Compound  Symmetry  Case  Method  Remark  Near-Fermi-level density of states (DOS, window half-width ≈ 0.2 eV) [states/eV per atom]
TiHfCN  P4/mmm  (110)-oriented surface, d$_{slab}$ = 4.5 Å  DFT (r2SCAN)  -  0.310
K  Im-3m  (110) surface, 14.9 Å film  DFT (r2SCAN)  -  0.851
KYAl$_8$  C2/m  -  DFT-PBE  -  0.284
InBi  P4/nmm  (001)-oriented surface, d$_{slab}$ = 4.9 Å  DFT (LDA)  doubtful  0.293